Computed values

Task: estimate the optB88-vdW//rev-vdW-DF2 result for the reaction Ir(CH2CHCHCH2)(Cp)* + O* → Ir(CH2CHCHCH)(Cp)* + OH* on Ir(100) (remark: the same calculation in rev-vdW-DF2 missed its lab check; the path may rise further; a lower path, on which other bonds change too, may exist; only an estimate, as no saddle converged).
Answer: activation energy relative to the separately adsorbed reactants 0.53 eV

Task: estimate the RPBE//rev-vdW-DF2 result for the reaction Rh(acac)(cod)* + O* → Rh(acac)* + cyclo[CH(O)CH2CH2CHCHCH2CH2CH]* on Rh(100) (acac: acetylacetonate, cod: 1,5-cyclooctadiene) (remark: close to its periodic image, so may depend on the cell's size; only an estimate, as no saddle converged).
Answer: activation energy relative to the separately adsorbed reactants 2.39 eV

Q: What does r2SCAN+rVV10//rev-vdW-DF2 give for the reaction Pt(CH2CHCH2)2* + O* → Pt(CH2CHCH2)(CH2CHCH)* + OH* on the Pt(111) surface (remark: the same calculation in rev-vdW-DF2 missed its lab check)?
A: The activation energy relative to the separately adsorbed reactants is 1.49 eV.

Q: What does optB88-vdW//rev-vdW-DF2 give for the reaction HfF* + H* → Hf* + HF* on Hf/N-terminated HfN(100) (remark: the same calculation in rev-vdW-DF2 missed its lab check; freeing the products takes more than this barrier; a lower minimum lies just before the saddle; only an estimate, as no saddle converged; a reactant or product has no intact minimum)?
A: The activation energy relative to the separately adsorbed reactants is 2.80 eV.